crystal, symmetry, system, theory, result
AgAlTe2, "Pmn21, No. 31", "(100) surface plane, film 8.8 angstroms in thickness", hybrid DFT (HSE06), average nearest-neighbor distance ⟨dNN⟩ 2.607 angstrom; height difference between the highest and lowest nuclei in the film 7.811 angstrom; closest atom–atom distance 2.498 angstrom
PdCu8, -, "(100) slab, approx. thickness: 12 Å, orientation: {110} (parent cubic basis), substitution: Ag for outermost Cu", WC, work function Φ 4.15 eV